DFT results

Q: What does ωB97M-V//ωB97X-D3(BJ) give for gaseous SeH(NHtBu) (name: (tert-butylamido)hydridoselenium) (remark: not checked against measurements)?
A: The vertical ionization energy is 8.84 eV, the electron affinity (adiabatic, anion in loosely held pieces) is 0.38 eV and the VDE of the anionic complex of weakly interacting fragments is 2.57 eV.